Compound & System & Theory & Remark & Thermodynamic charge-state transition energy (-1/-2) measured from the valence band top of amorphous La2O3 [eV] \\
\hline
O vacancy near the amorphous La2O3/amorphous SiO2 interface & 3.1 Å from interface 1 in a-La2O3, coordinated by 4 La & HISS & one site in one model; one charge is only metastable; the glass itself may hold the carrier; not converged with the cell's size; a charge may be bound only by the small cell; the same calculation in HSE06 missed its lab check & 5.40 \\